DFT results

When Ti [P6/mmm] (+1.5% uniaxial strain along [0001]) is calculated with HSEsol (remark: without LO-TO splitting), the highest-frequency Γ mode without LO–TO splitting is 250 cm^-1.
We ran DFT (LDA) on Sn3Ge8Si [P3m1] (remark: without LO-TO splitting) and found that its highest-frequency Γ mode without LO–TO splitting is 364 cm^-1.
We ran rVV10 on Zr3S5Te [P3m1] (-1.5% axial strain in the [11-20] direction) (remark: without LO-TO splitting) and found that its highest-frequency Γ mode without LO–TO splitting is 328 cm^-1.
We ran PET-OMAD-S (machine-learned potential) on CuTlSe2 [P-4m2] (remark: without LO-TO splitting) and found that its highest-frequency Γ mode without LO–TO splitting is 191 cm^-1.